Calculations on GeSb in Fm-3m (+3% biaxial strain in the (001) plane) with RPBE+SOC (remark: doubtful: it includes the strain energy of another functional's geometry) yield an energy difference ΔE with respect to the unstrained lattice of 7.299 meV atom⁻¹.

With DFT-PBE, we obtain for β-lutetium disilicate (biaxially strained by +1% in the (001) plane) an energy difference ΔE with respect to the unstrained lattice of 1.580 meV atom⁻¹ and an average in-plane normal stress (+ tensile, − compressive) of 2.174 GPa.

Calculations on MgZn2O3 in P-3m1 (+1.5% biaxial strain in the (0001) plane) with rigid-ion Morse (force field) yield an energy difference ΔE with respect to the unstrained lattice of 4.707 meV atom⁻¹ and an average in-plane normal stress (+ tensile, − compressive) of 5.323 GPa.

Calculations on Cd$_{4}$Se$_{3}$Te in P3m1, trigonal (+3% strain along [0001], no Poisson relaxation) with PET-OMat-S+D3(BJ) (machine-learned potential) yield an energy difference ΔE with respect to the unstrained lattice of 6.318 meV atom⁻¹ and a tension-positive uniaxial stress of 2.213 GPa.